Within PBEsol, a (111) slab of CoSi₂ (t ≈ 12 Å, outermost Si atoms replaced with Cu) is found to have a WF of 4.57 eV.